Computed values

Formula  Space group  Case  Functional  Remark  Result
BSi2P  I-42d  -  DFT-LDA  doubtful: the gap is so narrow that the bands may be inverted  hole effective mass (harmonic mean over directions) 0.295 m_e
Ba2YB2O6Cl  P21/m  neutral Ba vacancy (15-fold site), 48-atom cell  r2SCAN+D3(BJ)-ATM  -  net spin magnetic moment per cell 0.000 Bohr magnetons; largest local magnetic moment (spin contribution) 0.299 Bohr magnetons
CaIrO3  R-3  (0001) surface, 9.7 Å film  HSE06 hybrid DFT  -  electron affinity (EA) 5.1 eV
TiPd2In  P63/mmc  -  HSE06 hybrid DFT  -  computed E_gap 0.0 eV
L12 TiAl₃  Pm3̄m, cubic  Nb-on-Ti substitution, 1 of 8 replaced  DFT-LDA  -  DOS within ~0.4 eV of EF 0.568 states/eV per atom
Sr₃ScIn₁₂  P4/mmm, tetragonal  neutral Sr-site vacancy (site 2 of 2), supercell size: 32 atoms, reference: pure elements  HSE06 hybrid DFT  doubtful: it includes the strain energy of another functional's geometry  E_form 2.0 eV
CaCuAs  I41md  (110) surface, 5.8 Å film  HSEsol+SOC  -  computed E_gap 1.0 eV
CdSnAsSb (112̄0)  R3m, rhombohedral  slab thickness = 6.7 Å  DFT (PBEsol)  doubtful  E_vac − EF 4.8 eV
Rh₂Pt (100)  I4/mmm, tetragonal  slab thickness = 4.1 Å  DFT (PBEsol)  -  γ_surf 2.7 J/m2
ordered PdIn₀.₇₅Al₀.₂₅  R3, rhombohedral  Zn-on-In substitution, 1 of 12 replaced  SG4  -  DOS within ~0.4 eV of EF 0.353 states/eV per atom
perovskite InCrO₃ (100)  -  slab thickness = 8.0 Å  HSE06 hybrid DFT  not the ground state  average nearest-neighbor distance 1.962 Å; geometric slab thickness excluding atomic radii 7.057 Å; minimum interatomic distance 1.856 Å
Pd₂AuCu₂ (001)  C2/m, monoclinic  slab thickness = 4.3 Å  WC  doubtful: it includes the strain energy of another functional's geometry  γ_surf 2.1 J/m2
SrAsP₂  Cm, monoclinic  -  MACE-MPA-0 (machine-learned potential)  -  Hill-averaged shear modulus GH 24.27 GPa; VRH Young's modulus 62.39 GPa; maximum zone-centre phonon frequency ω_max of the modelled cell 322.2 cm^-1; E_mix (ref. SrP₃ and SrAs₃, both C2/m) 17.09 meV/atom; VRH Poisson's ratio 0.285; longitudinal wave velocity of the polycrystalline aggregate 4.519 km/s
Pb2O3  Pnma  (001) surface, 11.7 Å film  HISS  doubtful: the cells may differ in a second way, such as a distortion that only some of them made, so their differences needn't come from the stated change  E_vac − E_VBM 6.0 eV
Cs₂Ni₃S₄ (110)  Fmmm, orthorhombic  slab thickness = 10.1 Å  r2SCAN meta-GGA  -  γ_surf 0.8 J/m2
Zr₂TiPdNi₃As₄  Pm, monoclinic  Ir-on-Pd substitution, 1 of 4 replaced  HSE06 hybrid DFT  -  computed gap between the highest occupied and lowest unoccupied levels 0.000 eV
W₃Ga  Pm3̄n, cubic  Pb-on-Ga substitution, 1 of 8 replaced  r2SCAN meta-GGA  -  DOS within ~0.4 eV of EF 0.395 states/eV per atom
Sr₆Sb₃O₂  -  (101) surface slab, thickness: approx. 15 Å, indexing: ordered cell, substitution: N for outermost O  r2SCAN meta-GGA  -  DOS within ~0.2 eV of EF 0.792 states/eV per atom
LiCuAl₂Se₄  I4̄, tetragonal  neutral Li-site vacancy, supercell size: 64 atoms, reference: pure elements  r2SCAN meta-GGA  -  E_form 2.9 eV
Mg3BN3  P4/mmm  Ni substituting for B, 1 in 4  DFT (PBEsol)  -  net spin magnetic moment per cell 1 Bohr magnetons; largest local magnetic moment (spin contribution) 0.988 Bohr magnetons
ordered W₀.₇₅Mo₀.₂₅S₁.₇₅Te₀.₂₅  P3m1, trigonal  Cl-on-S substitution (site 2 of 7), 1 of 28 replaced  revPBE0  doubtful: the moment doesn't fit the electron count, so bands are partly filled on this k-mesh  computed widest gap in the density of states around EF 0.268 eV; computed gap between the highest occupied and lowest unoccupied levels 0.000 eV; net spin magnetic moment per cell 0.500 Bohr magnetons; largest local magnetic moment (spin contribution) 0.224 Bohr magnetons
ordered ZrSe₀.₇₅Te₁.₂₅  Pm, monoclinic  -  rVV10  -  compression modulus 30 GPa
ZrSnS₄ (100)  P2₁, monoclinic  slab thickness = 18.7 Å  HSE12  -  computed E_gap 1.6 eV
Zr₂InN (112̄0)  R3̄m, rhombohedral  slab thickness = 9.8 Å  r2SCAN+SOC  -  E_vac − EF 3.3 eV